formula & space group & case & functional & remark & result \\
\hline
actinium vanadium aluminum oxide (Ac2VAlO6) & Fm-3m & Pb on the Al site, 1 in 4 & v2-sregTM & - & DOS near EF (about ±0.4 eV) 0.320 states/eV per atom; near-EF spin polarization 98.91 %; net spin magnetic moment per cell 8.985 μB; maximum atom-resolved spin moment 2.124 μB \\
Mg3AgCu2 intermetallic & P4/mmm & - & r2SCAN-L & - & DOS near EF (about ±0.4 eV) 0.301 states/eV per atom \\
Zr2TiCN2 & P3m1 & Mo substituting for Zr (next to 3 C and 3 N), 12.5% Mo & GGA-PBEsol & - & DOS near EF (about ±0.4 eV) 0.327 states/eV per atom \\
AlPt5P & P4/mmm & - & GGA-PBEsol & - & DOS near EF (about ±0.4 eV) 0.202 states/eV per atom \\
Heusler MnCo2Si & Fm-3m & Ge on the Si site, 1 in 8 & GGA-PBEsol & - & DOS near EF (about ±0.4 eV) 0.386 states/eV per atom; near-EF spin polarization 61.19 %; net spin magnetic moment per cell 40 μB; maximum atom-resolved spin moment 2.960 μB \\
Sn5Te6 & C2/m & - & HSEsol & - & DOS near EF (about ±0.4 eV) 0.443 states/eV per atom \\
Mn5Si3-type Ti5Si3 & - & Pt on the Si site, 1 in 12 & TM & - & DOS near EF (about ±0.4 eV) 0.769 states/eV per atom \\
Mg6AuBi2 intermetallic & P-62m & neutral Mg-on-Bi antisite, 27-atom cell & r²SCAN & - & DOS near EF (about ±0.4 eV) 0.260 states/eV per atom \\
In3GaAs3P & P4/mmm & - & GGA-PBEsol & - & DOS near EF (about ±0.4 eV) 0.499 states/eV per atom \\
cesium cobalt fluoride (Cs2CoF6) & Fm-3m & Al on the Co site, 1 in 4 & r²SCAN & - & DOS near EF (about ±0.4 eV) 0.534 states/eV per atom; near-EF spin polarization -47.91 %; net spin magnetic moment per cell 3.991 μB; maximum atom-resolved spin moment 1.053 μB \\
Mo2Ir3Rh3 intermetallic & P-6m2 & - & HISS & - & DOS near EF (about ±0.4 eV) 0.540 states/eV per atom \\
lithium uranium nitride (LiUN2) & I41/amd & Y on the U site, 12.5% Y & optB88-vdW & - & DOS near EF (about ±0.4 eV) 0.789 states/eV per atom; near-EF spin polarization 53.17 %; net spin magnetic moment per cell 5 μB; maximum atom-resolved spin moment 0.952 μB \\
zirconium silicide (Zr2Si) & P31m & Sn on the Si site (site 1 of 2), 1 in 9 & BLYP & - & DOS near EF (about ±0.4 eV) 0.847 states/eV per atom \\
FeSi-type PtAl & - & - & HSE & - & DOS near EF (about ±0.4 eV) 0.195 states/eV per atom \\
niobium tungsten molybdenum sulfide (NbW2MoS8) & P1 & - & HSE06+D3(BJ) & - & DOS near EF (about ±0.4 eV) 0.204 states/eV per atom \\
delta-WN & - & Al on the W site, 1 in 18 & r2SCAN+SOC & - & DOS near EF (about ±0.4 eV) 0.471 states/eV per atom \\
francium potassium cadmium fluoride (Fr2KCdF6) & I4/m & neutral F-site vacancy (site 1 of 2), 30-atom cell & SG4 & doubtful: a label or description may not fit the structure that was computed & DOS near EF (about ±0.4 eV) 0.583 states/eV per atom \\
L12 VCo3 & - & - & HLE17 & - & DOS near EF (about ±0.4 eV) 1.022 states/eV per atom \\
yttrium iridium silicide (Y2IrSi2) & C2/m & Mn on the Ir site, 1 in 6 & r²SCAN & - & DOS near EF (about ±0.4 eV) 0.566 states/eV per atom \\
RuCoNi2Al4 intermetallic & P4/mmm & neutral Al-on-Co antisite, 32-atom cell & r²SCAN & - & DOS near EF (about ±0.4 eV) 0.286 states/eV per atom; near-EF spin polarization 7.60 %; net spin magnetic moment per cell 3.691 μB; maximum atom-resolved spin moment 1.109 μB \\
yttrium scandium hafnium nitride (YSc2Hf3N6) & C2/m & - & optB88-vdW & - & DOS near EF (about ±0.4 eV) 0.215 states/eV per atom \\
Pt2ZnGa2 intermetallic & P-3m1 & Cu on the Zn site, 1 in 6 & HSE12s & - & DOS near EF (about ±0.4 eV) 0.274 states/eV per atom \\
antifluorite Mg2Pb & - & Cu on the Mg site, 1 in 16 & TPSS & - & DOS near EF (about ±0.4 eV) 0.183 states/eV per atom \\
barium iron oxide (BaFeO3) & Pm-3m & Eu on the Ba site, 1 in 7 & GGA-PBEsol & - & DOS near EF (about ±0.4 eV) 0.463 states/eV per atom; near-EF spin polarization 23.84 %; net spin magnetic moment per cell 30.41 μB; maximum atom-resolved spin moment 6.333 μB \\
La2Co2Pb3GeSi2 & C2 & - & GGA-PBEsol & - & DOS near EF (about ±0.4 eV) 0.417 states/eV per atom; shear modulus (VRH average) 43.87 GPa; aggregate Young's modulus Y (VRH) 112.2 GPa; highest zone-center phonon frequency of the computed cell 393.5 1/cm; ΔH_mix relative to LaCoGe2Si (I4mm) and LaCoPb2Si (I4mm) 24.5 meV/atom; Poisson's ratio (Voigt–Reuss–Hill average) 0.279 \\
Y2InSn2 intermetallic & P4/mbm & neutral In-site vacancy, 30-atom cell & GAM & - & DOS near EF (about ±0.4 eV) 0.502 states/eV per atom \\
magnesium zirconium arsenide (MgZr2As2) & P4/mbm & Sc on the Zr site, 1 in 12 & r²SCAN & - & DOS near EF (about ±0.4 eV) 0.440 states/eV per atom \\
D022 TaPd3 & I4/mmm & - & r2SCAN-L & - & DOS near EF (about ±0.4 eV) 0.400 states/eV per atom \\
Fe3Pt5Co2 intermetallic & P2/m & - & GGA-PBEsol & - & DOS near EF (about ±0.4 eV) 0.937 states/eV per atom; near-EF spin polarization -45.69 %; maximum atom-resolved spin moment 2.937 μB \\
Ni6BSn2 & Fm-3m & neutral B-on-Ni antisite, 36-atom cell & N12-SX & - & DOS near EF (about ±0.4 eV) 0.360 states/eV per atom \\
Y4AsP2 & P21/m & - & HSE & - & DOS near EF (about ±0.4 eV) 0.452 states/eV per atom \\
β-W & - & Zn on a lattice site (12-fold site), 1 in 32 & r2SCAN+SOC & - & DOS near EF (about ±0.4 eV) 0.397 states/eV per atom \\